crystal; space group; case; functional; remark; result
slab model of the monoclinic ZrO2 (001) surface (P21/c, free-standing, 6 cation layers); -; 2×1 cell, bare, doped with 1 Ce for Zr per 54 Å² cell, dopants in the outermost cation layer; r2SCAN on r2SCAN+rVV10 geometries; not checked against measurements; "solution energy per cerium atom from fluorite CeO2, releasing monoclinic ZrO2 -0.311 eV per Ce; E_vac offset change vs. undoped film (dopant-side face − far face) -0.53 eV"
N dangling bond (back-bonded to two Si) near the SiO2/Si3N4 interface; -; 6.6 Å into the amorphous Si3N4 from interface 2, total charge 0, reaction: N-H → bare N + H on a nearby anion; HISS; "one path at one site in one model; not checked against measurements"; "barrier for the forward reaction 1.82 eV; reverse barrier 0.22 eV; reaction energy 1.61 eV"
the reaction SiCl3* → SiCl2* + Cl* on Si-terminated NiSi2(111) precovered with 7.8 O per nm²; -; 1.15 nm² cell; harmonic transition-state theory on r2SCAN+rVV10//rev-vdW-DF2; "the same calculation in rev-vdW-DF2 missed its lab check on clean surfaces' barriers; the surface itself rearranges; the layer rearranges into a lower form than its reference; the layer has a lower arrangement that the search missed; counts from the reactant's rearranged layer; the search may have missed a lower arrangement of the layer; may include a further rebuilding of the surface; may be too fast, as any rise to the separated fragments isn't counted"; "log10 of the forward rate constant in s⁻¹ at 200 °C 10.3; log10 of the forward rate constant in s⁻¹ at 300 °C 10.7; log10 of the forward rate constant in s⁻¹ at 400 °C 11.0"
amorphous In-Ga-Zn oxide (In:Ga:Zn = 2:1:2); -; "O atom (bonded to 3 In; 1.64 Å from the defect) at interstitial H (charge -1; as a hydroxyl; nearest metals Zn at 2.4 Å, Zn at 2.5 Å, In at 2.7 Å, In at 2.9 Å and In at 3.0 Å)"; HSE06 on r2SCAN geometries; "such values missed their lab check; a learned potential made the glass; it may ionize in a larger cell; metals trap two of the electrons, and in HSE06 such forms are almost never as stable as charge +1; includes a lasting rearrangement of the glass"; nuclear quadrupole coupling constant C_Q of ¹⁷O 3.86 MHz
amorphous Ga-Zn mixed oxide with a molar Ga-to-Zn ratio of 1:5; -; "O atom (bonded to 4 Zn; 2.73 Å from the defect) at an O vacancy with one H 2.6 Å away (charge -1; as H on metal; the missing O was bonded to 1 Ga and 2 Zn; the metals nearest to the vacant site are Zn at 1.4 Å, Zn at 1.5 Å, Zn at 1.8 Å, Ga at 2.5 Å and Zn at 2.9 Å)"; HSE06 on r2SCAN geometries; "such values missed their lab check; a learned potential made the glass; it may ionize in a larger cell; metals trap two of the electrons, and in HSE06 such forms are almost never as stable as charge +1"; nuclear quadrupole coupling constant C_Q of ¹⁷O 3.63 MHz
polar Pca2₁ phase of Hf0.5Zr0.5O2 with 6.25 cat.% Sr and 12.5 cat.% Nb; -; stress-free, one quasi-random Hf13Zr13Nb4Sr2O64 cell, single domain, axis 1 the long one and 3 along the polarization as counted from fluorite; r²SCAN; not checked against measurements; "stiffness matrix element C44 76 GPa; stiffness matrix element C55 65 GPa; stiffness matrix element C66 100 GPa"
amorphous In-Zn mixed oxide with a molar In-to-Zn ratio of 2:1; -; "O atom (neighbours In at 2.12 Å (which has 6 O), In at 2.14 Å (3 O), Zn at 2.15 Å (4 O), In at 2.20 Å (5 O); 2.47 Å from the defect) at an O vacancy with one H 3.6 Å away (charge 0; as H on metal; the missing O was bonded to 3 In; the metals nearest to the vacant site are In at 2.0 Å, In at 2.0 Å, In at 2.7 Å, In at 3.4 Å and In at 3.5 Å)"; HSE06 on r2SCAN geometries; "a learned potential made the glass; it may ionize in a larger cell; this form is never the stable one in HSE06"; "integrated s spin density within the atom's PAW sphere 0.004 electrons; p contribution to the atom's net spin in its projector augmented-wave (PAW) sphere 0.037 electrons"
alpha-Al2O3; R-3c; Co on Al's site, net spin 0 μB at charge 0 and 1 μB at charge -1, in a metastable form at charge -1; HSE06 + one-dimensional multiphonon theory; "a lower electronic state was found; a real capture probably passes through an excited state; other routes probably dominate; such values missed their lab check badly, and real capture can be far faster"; "hole capture cross-section σ_p at 300 K via direct multiphonon emission, defect charge q = -1 before capture 2.1e-24 cm²; hole capture cross-section σ_p at 150 K via direct multiphonon emission, defect charge q = -1 before capture 1.6e-24 cm²; hole capture cross-section σ_p at 450 K via direct multiphonon emission, defect charge q = -1 before capture 7.4e-24 cm²; C_p (300 K, direct multiphonon capture, defect charge q = -1 before capture) 1.7e-17 cm³/s; E_a(σ_p) near 300 K, q = -1 before capture 0.05 eV"
otherwise clean (110)-oriented InP surface; -; "reaction In(CH3)2* → InCH3* + CH3* (decomposition of an adsorbed fragment; the group's CH3 moves to a surface In atom that is bonded to its site, and its In atom bonds to a surface In atom that is bonded to its site) at two bonded surface atoms (In-CH3 and P-In(CH3)2), 1.47 nm² cell"; transition-state theory on RPBE//r2SCAN+rVV10; "r2SCAN+rVV10 missed its lab check on barriers; the surface rearranged as it relaxed"; "common logarithm of the rate constant in s⁻¹ for going from the path's initial state over the barrier at 400 °C 8.7; common logarithm of the rate constant in s⁻¹ for going from the path's initial state over the barrier at 550 °C 9.5; common logarithm of the rate constant in s⁻¹ for going from the path's initial state over the barrier at 700 °C 10.0"
homogeneous gas reaction in which ReCl5 and Zn(C2H5)2 swap ligands to yield Re(C2H5)Cl4 and Zn(C2H5)Cl; -; -; r2SCAN-D4//ωB97X-D3(BJ) (ωB97X-V for some structures); "not checked against measurements; strong spin-orbit coupling is left out"; activation enthalpy at 298 K relative to the separated reactants on the triplet surface -23.7 kJ mol⁻¹
C(310) slab; Fd-3m; 18.0 Å slab, relaxed in the 1×1 cell, a cut that shares one atomic plane's atoms between the two sides, for the C atom 0.82 Å below the outermost atom; r²SCAN; -; "z − z_bulk (z along the outward surface normal) -0.04 Å; lateral atomic relaxation from the bulk-truncated position 0.17 Å; net Bader charge 0.00 e; shortest C-C interatomic distance 1.41 Å"
Al3Ir; P6_3/mmc; freestanding NW (wire axis ∥ [0001], D = 0.82 nm), 27 atoms per repeat, as Al20Ir7; r²SCAN; partly reconstructed from the ideal cut; electronic density of states at the Fermi energy, N(E_F) 0.271 states/(eV atom)
amorphous SiO2 with 4.1 F/nm²; -; ligand transfer F* + SnCl4 → Cl* + SnFCl3, which hands Cl to a top Si atom (originally bonded to 3 O and 1 F), 1.45 nm² cell; r2SCAN+rVV10; "one patch of a glass that a learned potential made; the surface is metastable, as it has a lower form"; "chlorine-silicon distance in the transition-state geometry, for the bond that forms 2.21 Å; tin-fluorine distance in the transition-state geometry, for the bond that forms 2.11 Å; r(Sn-Cl) at the TS, bond broken 2.56 Å; r(F-Si) at the TS, bond broken 1.91 Å; lower bound on the imaginary frequency of the first-order saddle point 13 1/cm"
N_i near the a-SiO2/a-InGaZnO4 interface; -; 1.8 Å into the amorphous InGaZnO4 from interface 2, bonded to 1 Ga + 2 O at charge +3, bonded to 1 In + 1 O + 1 Si + 1 Zn at charge -1; HISS; "one site in one model; the same calculation in HSE06 missed its lab check"; Fermi level above the amorphous InGaZnO4 VBM at which charge states +1 and 0 have equal formation energy 2.38 eV
MgZnO2 (Pmc21) with Al on 6.25% of the Mg sites (1.3×10²¹ cm⁻³); -; ordered alloy, periodic array of neutral dopants, at the undoped r2SCAN lattice, no spin-orbit coupling; r²SCAN; not checked against measurements; Fermi energy measured from the bottom of the conduction band in the dopant-free host with as many added electrons and a uniform neutralizing background 1.101 eV
the aqueous cleavage of the Si-Si bond of Si(SiH3)2F-SiH3 (a cluster model of silicon) by NH2O⁻; -; 3 further explicit waters, etchant at 1 mol/L, associative path; r2SCAN-D4/SMD//B3LYP-D4; "this method missed its lab check; no saddle was found, so a constrained structure stands in for it"; ΔG_TS1 relative to the sum of the isolated reactants (Si–O bond making, T = 25 °C) 29.1 kJ mol⁻¹
hydroxylated β-Ga2O3(010), with 5.8 terminal OH and 5.8 bridging OH per nm²; -; "C atom (in C6H18HfN3; bonded to 3 H and N; one of 6 alike) of the adsorbed product of the step O-H* + Hf(NMe2)4 → O-Hf(NMe2)3* + HNMe2, coverage 0.73 per nm²"; r2SCAN ΔSCF on r2SCAN+rVV10 geometries; "not checked against measurements; the product may have lower forms"; "carbon 1s core-electron binding-energy shift relative to C bonded to 3 H and N in gaseous Hf(NMe2)4, averaged over 8 such atoms -0.85 eV; initial-state part of the C 1s shift relative to C bonded to 3 H and N in gaseous Hf(NMe2)4, a mean over 8 such atoms -0.04 eV; ΔE_FS for C 1s relative to C bonded to 3 H and N in gaseous Hf(NMe2)4, mean of 8 such atoms -0.81 eV"
bare InN(10-10); -; neutral P atom on N's site, 1.61 nm² cell; RPBE//r2SCAN+rVV10; r2SCAN+rVV10 missed its lab check; "E_seg (layer 6 → top layer), negative if favorable -1.58 eV; subsurface segregation energy from layer 6 to layer 2, negative if favored -0.27 eV; ΔE_seg from layer 6 to layer 3, negative when the atom prefers layer 3 -0.31 eV; fourth-layer segregation energy, referenced to the sixth layer, negative if favourable -0.03 eV"
hydrogenated amorphous carbon (a-C:H) with 36% H (modelled as C96H54); -; reaction C=C + NH3 → C(NH2)-CH of one molecule with one C=C bond, at one 1.34 Å bond picked as typical, with the attacked C bonded to 1 H and 2 C, and the double bond's other C to 3 C at angles of 117° and 126° to the bond; r2SCAN+rVV10; "this method missed its lab check on reaction energies; the glass is a bond-switching model"; "Gibbs free energy of reaction at 25 °C with each gas at 1 bar 1.99 eV; Gibbs free energy of reaction at 400 °C with each gas at 1 bar 2.68 eV; Gibbs free energy of reaction at 900 °C with each gas at 1 bar 3.58 eV"
c-Si; -; W_Si defect, charge -1, spin 1/2, about D2d symmetry, nucleus: W with 4 Si at 2.41 Å, part of the defect and with the most spin; PBEsol on HSE06 geometries; "transition-metal guests' couplings missed their lab check; the orbital term is left out, and may be large; the isotropic part lacks core polarization"; b(¹⁸³W) (hyperfine tensor with A∥ = a + 2b) 14.4 MHz
2H-MoSe2; -; Ce_Mo defect; r2SCAN+rVV10 with HSE06 band edges; not checked against measurements; "ZPL position for hole capture by a center of charge -2 0.72 eV; lattice relaxation energy for hole capture by the -2 charge state 0.04 eV; PL FWHM (300 K, hole capture, initial charge -2) 0.10 eV"
thermal ALD of Ru on Ru(10-11) from Ru(cymene)(chd), then HCOOH; -; doses: 10 Pa for 2 s then 100 Pa for 10 s, with 5 s purges, chd: 1,3-cyclohexadiene, cymene: p-cymene; a mean-field microkinetic model on optB88-vdW//rev-vdW-DF2 (worse than guessing on published processes); "this model missed its lab check; the model has no sink for the precursor's carbon, so any that stays limits growth"; bottom of the ALD process temperature window, scan of 50–400 °C 325 °C
the gas-phase dissociation TaCl3(NMe2) → TaCl3 + NMe2; -; -; CCSD(T)//ωB97X-D3(BJ); "not checked against measurements; a ground state's spin is unsure"; bond strength (BDE, 0 K) 3.82 eV
Si-doped GaP (F-43m, 7.7×10²⁰ cm⁻³, 3.12% of P sites substituted); -; periodic array of neutral dopants, at the undoped r2SCAN lattice, no spin-orbit coupling; LAK on r2SCAN geometries; the same calculation in HSE06 missed its lab check; "m*_opt (holes) 0.493 m_e; bare plasma energy 1.47 eV"